Compound; Symmetry; Case; Functional; Remark; Result
Mo5Al; Cmmm; -; r2SCAN-L; -; near-Fermi-level density of states (DOS, window half-width ≈ 0.2 eV) 0.969 states/eV per atom
Au2CuAl; P4/mmm; lattice parameters set to Pt2CuAl values; HSE06; -; "near-Fermi-level density of states (DOS, window half-width ≈ 0.2 eV) 0.221 states/eV per atom; ⟨vF⟩ 13.12 10⁵ m/s"
Ba3In2Zn; P4/mmm; -; optB86b-vdW; doubtful; near-Fermi-level density of states (DOS, window half-width ≈ 0.2 eV) 0.874 states/eV per atom
Ta2W; I4/mmm; -; rMS-RPBEl; -; "near-Fermi-level density of states (DOS, window half-width ≈ 0.2 eV) 0.917 states/eV per atom; ⟨vF⟩ 5.430 10⁵ m/s"
Ti4NO; P2/m; lattice parameters set to Ti4CO values; r2SCAN; -; near-Fermi-level density of states (DOS, window half-width ≈ 0.2 eV) 0.549 states/eV per atom
ScMnRhPt; F-43m; -; LDA; -; "near-Fermi-level density of states (DOS, window half-width ≈ 0.2 eV) 0.477 states/eV per atom; ⟨vF⟩ 4.053 10⁵ m/s; spin polarization near the Fermi level -40.38 %; maximum local spin moment 3.668 μ_B"
Sr2Si3Al5; P-4m2; on the lattice of Sr2Ga3Al5; r2SCAN+rVV10; doubtful; near-Fermi-level density of states (DOS, window half-width ≈ 0.2 eV) 0.370 states/eV per atom
CaLuS2; P4/mmm; -; PBEsol; -; "near-Fermi-level density of states (DOS, window half-width ≈ 0.2 eV) 0.254 states/eV per atom; ⟨vF⟩ 8.695 10⁵ m/s; GH 56.78 GPa; Young's modulus (Voigt–Reuss–Hill average) 139.8 GPa; elastic stiffness constant C11 154.9 GPa; elastic stiffness constant C12 86.28 GPa"
LaNi2P2; I4/mmm; -; HSE06; -; near-Fermi-level density of states (DOS, window half-width ≈ 0.2 eV) 0.274 states/eV per atom
Rh (elemental rhodium); P6_3/mmc; -2% (0001) biaxial strain; optB88-vdW; -; near-Fermi-level density of states (DOS, window half-width ≈ 0.2 eV) 1.376 states/eV per atom
CuZn3Te4; P-43m; +2% biaxial strain in the (110) plane; r2SCAN+SOC; doubtful: the k-mesh, or the interpolation on it, may be too coarse; near-Fermi-level density of states (DOS, window half-width ≈ 0.2 eV) 0.462 states/eV per atom
BaLaPt2Bi2; P-3m1; lattice parameters set to BaLaNi2Bi2 values; PBEsol; -; near-Fermi-level density of states (DOS, window half-width ≈ 0.2 eV) 0.417 states/eV per atom
Sc2TiS4; Cmmm; lattice parameters set to Sc2HfS4 values; PBEsol; -; "near-Fermi-level density of states (DOS, window half-width ≈ 0.2 eV) 0.616 states/eV per atom; spin polarization near the Fermi level 25.04 %; maximum local spin moment 0.368 μ_B"
TiRhCu; C2/c; +3% (010) biaxial strain; r2SCAN; -; "near-Fermi-level density of states (DOS, window half-width ≈ 0.2 eV) 0.488 states/eV per atom; strain energy 24.88 meV per atom; average in-plane stress (tensile positive) 9.095 GPa"
La4Cr4SeS; C2/m; -; rev-vdW-DF2; "not the ground state; doubtful"; near-Fermi-level density of states (DOS, window half-width ≈ 0.2 eV) 0.874 states/eV per atom
CaZrP2; R-3m; -; WC; -; "near-Fermi-level density of states (DOS, window half-width ≈ 0.2 eV) 0.158 states/eV per atom; ⟨vF⟩ 5.679 10⁵ m/s"